First-principles data

TaSiC2 (P6_3mc, No. 186) | PBE | electronic DOS in a window of about ±0.4 eV centered on the Fermi energy: 0.336 states/eV per atom
BaSrCd4P4 (C2/m, No. 12) | PBEsol | ΔE_f: -0.62 eV/atom
La3YO6 (P3m1, No. 156), (11-20) facet, slab thickness = 7.7 Å | r²SCANh | calculated E_g (direct): 3.951 eV
AlBN2 (Pmc21) | HSE06@PBE | calculated bandgap: 5.55 eV
half-Heusler ZrCoSb (F-43m), Pb substituting for Sb, 1 in 8 | PBE (remark: doubtful) | net spin magnetisation per cell: 0.362 Bohr magnetons | maximum atom-resolved spin moment: 0.032 Bohr magnetons
Ti6AlInN2 (P4/mmm, No. 123) | PBE | mean atomic volume: 14.5 A^3/atom
Fe2CoNi3O8 (R-3m, No. 166) | rSCAN (remark: doubtful: it includes the strain energy of another functional's geometry) | ΔE_f: -1.34 eV/atom
Li3TlTeSe2 (P4/mmm, No. 123) | PBE | electronic DOS in a window of about ±0.4 eV centered on the Fermi energy: 0.296 states/eV per atom
MnCr2O4 (I41md), S substituting for O (site 1 of 2), 1 in 16 | PBEsol (remark: doubtful) | energy of substitution: 3.04 eV
diamond-cubic Ge (Fd-3m), (110) surface, 4.1 Å film, hydrogen-capped | PBE | calculated bandgap: 1.73 eV
CdZnO2 (Pmc2_1, No. 26), (010) facet, slab thickness = 18.0 Å | PBEsol | calculated E_g (direct): 0.281 eV
KSbO3 (R-3), (10-11) surface, 18.2 Å film | PBE0 | electron affinity (EA): 1.26 eV
ZrO2 (Pca2_1, No. 29), neutral V_{Zr} defect, 24-atom host supercell | r²SCAN | net spin magnetisation per cell: 4 Bohr magnetons | maximum atom-resolved spin moment: 0.852 Bohr magnetons
In2GaP2Bi (P3m1, No. 156), Sn_{Bi} defect, site fraction 1/4 | r²SCAN (remark: doubtful) | energy of substitution: 0.05 eV
ZrAgZnC2 (I-4m2, No. 119), (100) facet, slab thickness = 8.1 Å | PBE | vacuum work function: 4.15 eV
antifluorite Mg2Si, (110) facet, slab thickness = 8.9 Å | PET-OMat-S (machine-learned potential) | surface energy γ: 0.76 J/m²